Compound; Case; Method; Remark; Fermi level position above the GaAs VBM where the stable charge state changes between +1 and 0 [eV]; Fermi level position above the GaAs VBM where the stable charge state changes between 0 and -1 [eV]
As-vacancy defect near the interface between HfO2 and GaAs(110); at 0.9 Å into GaAs off interface 1, the GaAs (110) upper face bordering HfO2, with bonds to 3 Ga and 1 Hf; TASK; "one site in one model; a metastable level in HSE06; includes a wider rearrangement of the stack; not converged with the cell's size; the same calculation in HSE06 missed its lab check"; 0.66; 0.57